Computed values

DFT-HSE06 gives the F-Si pair (F_i–Si_C) in 4H-SiC (4H polytype, charge 0, spin 1/2, on the hexagonal site of C, about Cs symmetry, nucleus: C with 4 Si at 1.86 to 1.90 Å, 3.17 Å from the atom with the most spin) (remark: this charge is never the stable one) a ¹³C hyperfine tensor eigenvalue with the smallest absolute value of 14.5 MHz, a ¹³C hyperfine principal value A2 (intermediate in magnitude) of 14.8 MHz, a ¹³C hyperfine tensor eigenvalue with the largest absolute value of 33.6 MHz and a core polarisation term of the ¹³C isotropic HFCC of -6.40 MHz. DFT-HSE06 gives substitutional Co (Co_C) in diamond (C) (charge -2, spin 3/2, about Td symmetry, nucleus: C with 4 C at 1.54 Å, 4.62 Å from the atom with the most spin, mean of 4 alike) a ¹³C hyperfine tensor eigenvalue with the smallest absolute value of 1.03 MHz, a ¹³C hyperfine principal value A2 (intermediate in magnitude) of 1.03 MHz, a ¹³C hyperfine tensor eigenvalue with the largest absolute value of 1.48 MHz and a core polarisation term of the ¹³C isotropic HFCC of 0.00 MHz.